{"compound": "tetragonal InPd6Te", "space_group": "P4/mmm, No. 123", "system": "uniaxial strain ∥ [110]: -1%", "method": "HSE06", "theoretical band gap [eV]": 0.00}
{"compound": "tetragonal Pt3Cu5", "space_group": "P4mm, No. 99", "system": "keeping the Ni3Cu5 lattice", "method": "rev-vdW-DF2", "theoretical band gap [eV]": 0.00}
{"compound": "tetragonal LaCoPtSi2", "space_group": "P4/nmm, No. 129", "system": "spin-paired calculation", "method": "OFR2", "theoretical band gap [eV]": 0.00}
{"compound": "tetragonal CdB2O4", "space_group": "I4/m, No. 87", "system": "uniaxial strain ∥ [001]: -2.4%", "method": "DD-RSH-CAM", "theoretical band gap [eV]": 6.18}